{"compound": "P3 Pb1 Sb1 Si1 Zn2", "space_group": "P1, no. 1", "method": "PET-MAD-S 1.6 (machine-learned potential)", "remark": "without LO-TO splitting", "highest zone-center phonon [cm⁻¹]": 431}